According to MACE-MPA-0 (machine-learned potential), GaAl6As6P in R3m has a modulus of rigidity (Hill average) of 36.45 GPa, a VRH Young's modulus of 95.59 GPa, a single-crystal elastic constant C11 of 142.1 GPa, a single-crystal elastic constant C12 of 60.51 GPa, a single-crystal elastic constant C13 of 51.03 GPa and a single-crystal elastic constant C33 of 149.6 GPa.

According to rev-vdW-DF2, MnCl2 in C2/m (+1.5% shear strain between [010] and [100]) has a calculated band gap E<sub>g</sub> of 1.68 eV.